Q: What does HISS give for an In vacancy near the interface of Al2O3 on As-terminated In0.5Ga0.5As(001) (5.4 Å into the In0.5Ga0.5As from interface 2, the lower As-terminated (001) face of In0.5Ga0.5As against Al2O3, at a site bonded to 4 As) (remark: one site in one model; shallow levels aren't counted; the defect moves or rebonds away from this site)?
A: The q(E_F = E_VBM), In0.5Ga0.5As is 3 e and the thermodynamically stable charge state at E_F = E_CBM in In0.5Ga0.5As is -1 e.